Calculated properties

Calculations on the etch step (*Si)SiH3 + H2O(g) → *SiH + SiH3(OH)(g) (H2O breaking the last Si-Si back bond) on Si(111) with one H on each top Si atom (1.15 nm² surface cell) with transition-state theory on rev-vdW-DF2//r²SCAN+rVV10 (remark: r2SCAN+rVV10 missed its lab check on barriers) yield a lg(r/s⁻¹) per free surface site at 25 °C, starting from the gas at a pressure of 1 Torr of -19.0, a lg(r/s⁻¹) per free surface site at 250 °C, starting from the gas at a pressure of 1 Torr of -9.9, a lg(r/s⁻¹) per free surface site at 600 °C, starting from the gas at a pressure of 1 Torr of -4.9 and a log10 of the rate constant (s⁻¹) from the adsorbed state at 25 °C of -12.1.
With transition-state theory on r²SCAN+rVV10, we obtain for the reaction O-SiH3* + N2O → O-SiH2(OH)* + N2 (oxidant's insertion; following O-H* + SiH3(NiPr2) → O-SiH3* + HNiPr2; the grafted Si is bonded to one O of the surface) on hydroxylated α-cristobalite SiO2(101) with 4.9 single silanols per nm² (1.63 nm² surface cell) (remark: not checked against measurements) a log rate (base 10, s⁻¹ per free site) with the gas at 1 Torr as the initial state, at 100 °C of -19.9, a log rate (base 10, s⁻¹ per free site) with the gas at 1 Torr as the initial state, at 200 °C of -14.9, a log rate (base 10, s⁻¹ per free site) with the gas at 1 Torr as the initial state, at 300 °C of -11.7, a log rate (base 10, s⁻¹ per free site) with the gas at 1 Torr as the initial state, at 400 °C of -9.4, a log10 of the rate constant in s⁻¹ from the adsorbed state at 100 °C of -14.0 and a log10 of the rate constant in s⁻¹ from the adsorbed state at 200 °C of -8.4.